Task: estimate the r²SCAN ΔSCF on r²SCAN+rVV10 geometries result for a surface Hf atom (bonded to 4 F and O, and to 2 N of the adsorbate; 0.1 Å below the adsorbate-free surface's top heavy atom) beside intact adsorbed SiH(NMe2)3 on fluorinated monoclinic HfO2(-111), with 18.3 F per nm² (coverage 0.76 per nm²) (remark: its lab check passed, but had no case like this; the surface is metastable, as it has a lower form; a bond of the surface opens; less sure for a transition metal in a compound).
Answer: hafnium 4f7/2 core-electron binding energy shift (ΔCEBE) from the same level in the substrate 1.08 eV, initial-state component of the Hf 4f7/2 binding energy shift with respect to the substrate line 0.73 eV and ΔBE_final(Hf 4f7/2) vs. substrate peak 0.35 eV